Calculations on a W atom (in C10H24N3W; bonded to 3 N, and to Ru of the surface) of reacted W(NtBu)2(NMe2)2 (split into C10H24N3W (on Ru) and C2H6N (on Ru)) on bare Ru(0001) surface (coverage = 0.63/nm2) with RPBE ΔSCF on r²SCAN+rVV10 geometries (remark: not checked against measurements; other products may be lower; less sure for a transition metal in a compound) yield a core-level W 4f7/2 binding-energy shift (relative to W bonded to 4 N in gaseous W(NtBu)2(NMe2)2, after adding the adsorbate-free surface's work function) of -1.00 eV.